First-principles data

B3LYP-D4/C-PCM with no outer waters gives [Ce(C$_5$H$_7$O$_2$)(H$_2$O)$_7$]²⁺(aq) (tricapped trigonal prismatic, doublet, ligand bound by 2 carbonyl O; ligand, in any protonation state: acetylacetonate) a shortest bond length from Ce to the ligand's carbonyl O of 2.409 Å, a longest bond length from Ce to the ligand's carbonyl O of 2.445 Å, a shortest bond distance between cerium and an aqua ligand of 2.615 Å and a longest Ce–water bond distance of 2.657 Å.